dried non-crystalline SiO2 featuring exposed, strained Si sites and free OH groups at an areal density of 1.4 nm⁻², reaction [C6H5N]H* + Hf(NMe2)4 → [C6H5N]Hf(NMe2)3* + HNMe2 (Hf(NMe2)4 = tetrakis(dimethylamido)hafnium) at a full inhibitor layer of aniline (bound by aniline → C6H6N* + H*; 1.4 per nm²), lateral cell area: 1.45 nm² by HSE06-D3(BJ)//r2SCAN+rVV10 (remark: not checked against measurements; a higher saddle may lie on the way; an unconfirmed saddle; one patch of a glass that a learned potential made; the slab has a lower form) -> E_TS relative to the separated reactants -0.39 eV, activation barrier relative to the adsorbed state 1.44 eV
bare Cu(111), reaction Mo(PhEt)2 → Mo(PhEt)* + PhEt* (Mo(PhEt)2 = bis(ethylbenzene)molybdenum), 1.48 nm² cell by optB88-vdW//r2SCAN+rVV10 (remark: r2SCAN+rVV10 missed its lab check on barriers; a structure isn't fully relaxed; the path was followed in a higher electronic state; the saddle covers only part of the step) -> E_TS relative to the separated reactants -0.01 eV
a-HfO2 slab with 6.7 surface OH per nm², reaction Hf(NMe2)4 → HfC8H24N4(H)* (in which the surface's O-H bond parts, with what it took from the surface in brackets; Hf(NMe2)4 = tetrakis(dimethylamido)hafnium) at a full inhibitor layer of dichlorodimethylsilane (bound by SiMe2Cl2 + H* → SiC2H6Cl* + HCl; 3.3 per nm²), less one molecule per cell,, lateral cell area: 1.19 nm² by HSE06-D3(BJ)//r2SCAN+rVV10 (remark: not checked against measurements; one patch of a glass that a learned potential made) -> E_TS relative to the separated reactants 0.03 eV, activation barrier relative to the adsorbed state 0.91 eV
bare Ru(0001), reaction Ru(EtCp)2 → C14H17Ru* + H* (by C-H scission; Ru(EtCp)2 = bis(ethylcyclopentadienyl)ruthenium) at a full inhibitor layer of butyl(dimethylamino)dimethylsilane (bound by SiMe2(nBu)(NMe2) → SiC8H20N* + ½ H2; 1.9 per nm²), less one molecule per cell,, 1.57 nm² cell by rev-vdW-DF2//r2SCAN+rVV10 (remark: not checked against measurements; an unconfirmed saddle; the inhibitors move aside, over an unknown barrier) -> E_TS relative to the separated reactants 0.12 eV, activation barrier relative to the adsorbed state 0.76 eV, increase in TS energy caused by the inhibitor, relative to the uninhibited surface, each at its best site 1.96 eV
clean W(110), reaction [C6H6N]* + Ta(NMe2)5 → NMe2* + [C6H6N]Ta(NMe2)4* (Ta(NMe2)5 = pentakis(dimethylamido)tantalum) at a full inhibitor layer of aniline (bound by aniline → C6H6N* + ½ H2; 2.7 per nm²), less one molecule per cell,, lateral cell area: 1.48 nm² by optB88-vdW//r2SCAN+rVV10 (remark: not checked against measurements; from a constrained structure, not a true saddle) -> E_TS relative to the separated reactants 0.73 eV, activation barrier relative to the adsorbed state 1.97 eV
a-Al2O3 slab with 7.2 surface OH per nm², reaction O-H* + MoCl5 → O-MoCl4* + HCl at a full inhibitor layer of (dimethylamino)dimethyl(3,3,3-trifluoropropyl)silane (bound by SiMe2(C2H4CF3)(NMe2) + H* → SiC5H10F3* + C2H7N; 1.8 per nm²), lateral cell area: 1.11 nm² by HSE06-D3(BJ)//r2SCAN+rVV10 (remark: not checked against measurements; an unconfirmed saddle; one patch of a glass that a learned potential made; the slab has a lower form) -> E_TS relative to the separated reactants 0.27 eV, activation barrier relative to the adsorbed state 1.16 eV, increase in TS energy caused by the inhibitor, relative to the uninhibited surface, each at its best site 1.72 eV
clean (100)-oriented TiN surface, reaction [C5H4N]* + Mo(CO)6 → [C5H4N]Mo(CO)5* + CO at a full inhibitor layer of pyridine (bound by pyridine → C5H4N* + ½ H2; 4.5 per nm²), less one molecule per cell,, lateral cell area: 1.78 nm² by optB88-vdW//r2SCAN+rVV10 (remark: not checked against measurements; from a constrained structure, not a true saddle) -> E_TS relative to the separated reactants 3.54 eV
amorphous Si3N4 with 4.3 NH2 and 4.3 NH per nm², reaction [C8H18O3P]* + Mo(CO)6 → [C8H18O3P]Mo(CO)5* + CO at a full inhibitor layer of octylphosphonic acid (bound by OctPO3H2 + NH2* → PC8H18O3* + NH3; 4.3 per nm²), less one molecule per cell,, 1.16 nm² cell by optB88-vdW//r2SCAN+rVV10 (remark: not checked against measurements; its edge-sharing tetrahedra may be unusually reactive; one patch of a glass that a learned potential made; the reference layer relaxed to a lower form; the slab has a lower form) -> E_TS relative to the separated reactants 1.26 eV, activation barrier relative to the adsorbed state 1.93 eV, reaction energy to the adsorbed products, relative to the separated reactants 0.57 eV, ΔE_r for non-interacting reactants going to non-interacting products 0.58 eV